SCAN predicts that Hf3ZrC4 [#123] has a mean atomic volume of 12 Å³/atom.
PET-MAD-S 1.6+D3(BJ) (machine-learned potential) predicts that Cd3ZnSe4 [#160] has a mean atomic volume of 27 Å³/atom.
vdW-DF2 predicts that CuNi2Sn [#123] has a calculated bandgap energy of 0.0 eV.
rigid-ion Morse (force field) predicts that ZrO2 [P42/nmc] (-1% biaxial strain in the (100) plane) (remark: doubtful) has an E(ε) − E(0) of 3.904 meV atom⁻¹ and an average in-plane stress (tensile positive) of -5.799 GPa.
PET-OMat-S (machine-learned potential) gives RhCuAs [#216] a formation energy from the elements of -0.1 eV per atom.
PET-OMat-S (machine-learned potential) gives Be2CdS2Se [#36] a formation energy from the elements of -0.8 eV per atom.
HSE03+SOC gives Ta9Sn2Pb [#12] (-3.6% equibiaxial strain in (100)) a calculated bandgap energy of 0.0 eV.
r2SCAN predicts that Pb2SnSe2Te [#164] has a mean atomic volume of 30 Å³/atom.
r2SCAN gives Cs2KRbAu4Se4 [#44] ([100] axis strained uniaxially by -1%) a unit-cell edge length a of 6.924 Å, a b-axis length of 13.75 Å, a lattice constant c of 8.623 Å, a density of 6.044 g cm⁻³, a nearest-neighbor distance averaged over all atoms of 2.790 Å and a shortest Se–X distance (X in the first shell) of 2.433 Å.
LDA predicts that Ti5Pd [#65] ([100] axis strained uniaxially by +2%) has an electronic density of states near the Fermi level (within about 0.2 eV) of 1.489 states/eV per atom.
r2SCAN predicts that CdSc4P4S [#160] has an effective mass of electrons of 3.55 m_0.
HSE06 gives BaNiSn3 [#107] ((001)-plane biaxial strain: +2%, cell clamped out of plane) a calculated bandgap energy of 0.0 eV.
HSE06 gives LiAlS2 [#166] (at the lattice parameters of LiRhS2) a nearest-neighbor distance averaged over all atoms of 2.467 Å and an Al-site bond length averaged over the 6 nearest neighbours of 2.427 Å.
EAM (force field) predicts that Pd4Ag [C2/m] has a mean atomic volume of 15 Å³/atom.
PBEsol gives Ti4AlC2Se [#187] (at the lattice parameters of Ti4GaC2Se) a phonon contribution to the basal-plane electrical resistivity at 300 K of 13.04 uOhm cm, a c-axis electron-phonon resistivity at 300 K of 28.12 uOhm cm, an electron-phonon interaction constant lambda of 0.126 and a conduction-electron mean free path at 300 K of 16.78 nm.
optPBE-vdW gives CaPtLi2 [#123] (at the lattice parameters of CaPtAu2) (remark: doubtful) a mean magnitude of the group velocity on the Fermi surface of 4.997 10⁵ m/s.